Q: What does LAK on r²SCAN geometries give for an O atom (neighbours Ga at 1.82 Å (which has 4 O), Ga at 1.82 Å (4 O); H at 1.94 Å; 1.94 Å from the defect) with the most spin in its sphere at interstitial H (charge 0; as H on metal; nearest metals Ga at 1.8 Å, Ga at 2.5 Å, Ga at 2.5 Å, Ga at 2.8 Å and Ga at 3.0 Å) in amorphous Ga2O3 (remark: a learned potential made the glass; this form is never the stable one in HSE06)?
A: The s contribution to the local spin moment in the PAW sphere is 0.010 electrons and the α minus β p-electron population in the atom's PAW sphere is 0.322 electrons.